## BaThS3 (Pnma)
HSE results
calculated band gap: 3.6 eV

## monoclinic LaO₆SbSrZn (#4)
HSE results
calculated band gap: 4.3 eV

## cubic Se₄TaTl₃ (#217)
HSE results
calculated band gap: 2.9 eV

## tetragonal Ag₈Al₁₅AuCu₈S₃₂ (#81)
r2SCANh results
calculated band gap: 0.0 eV

## tetragonal AlLaN₂ (#122)
HSE results
calculated band gap: 3.2 eV

## monoclinic B₂O₃ (#15)
an optimally tuned hybrid results
calculated band gap: 9.7 eV
experiment: B2O3 (amorphous): optical gap = 7.2 eV (UV absorption edge)

## Ba4WO7 (P21)
B3LYP results
calculated band gap: 4.5 eV

## triclinic Ag₁₆Ge₈Mg₇PbSe₃₂ (#1)
HSEsol results
calculated band gap: 1.5 eV

## rhombohedral ordered Ga₀.₂₅Al₀.₇₅Te (#166)
HSE06+D3 results
calculated band gap: 0.6 eV

## Ga16Al15Si2As31 (P1)
HSE results
calculated band gap: 1.8 eV

## triclinic Na₂O₇S₂ (#2)
DD-RSH-CAM results
calculated band gap: 10.8 eV

## tetragonal perovskite KNbO₃
HSE results
calculated band gap: 2.9 eV

## rhombohedral Ba₇Bi₃KTe₃ (#146)
r2SCAN+rVV10 results
calculated band gap: 1.3 eV

## triclinic LaLiNdO₆Sb (#2)
HSE results
remark: 4f levels left out
calculated band gap: 6.0 eV

## KNaSi2 (I41/acd)
r²SCAN results
calculated band gap: 1.1 eV

## wolframite InTaO4 (P2/c)
DD-r2SCANH with spin-orbit coupling results
calculated band gap: 6.2 eV